Within r²SCAN, Sn2Mg3La2 [No. 12] is found to have a colour parameter L* of 78, an a* coordinate in CIELAB color space of 1, a CIELAB b* (+ yellow, − blue) of 1 and a C* (CIELAB color) of 1.
Within r2SCAN+rVV10, C22H14O3 [P-1] is found to have a heat of formation of -0.10 eV atom⁻¹.
Within r²SCAN, Ti5C3As2 [No. 166] (remark: metallic, and in good metals electrons carry most of the heat) is found to have an electronic contribution to the thermal conductivity (WF law, PBEsol, 300 K) of 24 W m⁻¹ K⁻¹, a bulk-to-shear modulus ratio of 2.14, a longitudinal sound velocity of 7.50 km s⁻¹, a transverse sound velocity of 4.02 km s⁻¹, a Debye-averaged speed of sound of 4.49 km s⁻¹, a Debye temperature θ_D of 575 K and a κ_L,min of 1.6 W m⁻¹ K⁻¹.
Within r2SCAN+U, orthorhombic NiDyO3 is found to have an intraband plasma frequency of 2.10 eV, a Fermi velocity v_F (rms) of 3.79 ×10⁵ m/s, a λ × ρ_0 of 44.9 ×10⁻¹⁶ Ω m², an ω_p,min of 1.96 eV, a maximum Drude plasma frequency of 2.19 eV and a ρ × λ (best axis) of 39.3 ×10⁻¹⁶ Ω m².
AuNiTaTi [No. 99] was studied in r²SCAN, where its heat of formation equals -0.34 eV atom⁻¹.
Within r²SCAN, Zn4Au2Zr3 [No. 12] is found to have an intraband plasma frequency of 3.90 eV, a Fermi velocity v_F (rms) of 4.19 ×10⁵ m/s, a λ × ρ_0 of 14.5 ×10⁻¹⁶ Ω m², an ω_p,min of 3.17 eV, a maximum Drude plasma frequency of 5.03 eV and a ρ × λ (best axis) of 8.99 ×10⁻¹⁶ Ω m².
PdIrTa2 [No. 123] was studied in r²SCAN, where its width of the energy range where the principal components of Re ε differ in sign equals 0.00 eV and its ⟨ε_2^inter⟩ (800–2500 nm) equals 30.
Within r²SCAN, Al3RuNi2 [No. 123] is found to have a Ni 3d electron count per atom (filled states) of 8.9, an occupied Ni 3d band center relative to the Fermi level of -2.36 eV, a Ru 4d electron count per atom (filled states) of 7.7, an occupied Ru 4d band center relative to the Fermi level of -2.48 eV, an Al 3p electron count per atom (filled states) of 2.2 and an occupied Al 3p band center relative to the Fermi level of -4.35 eV.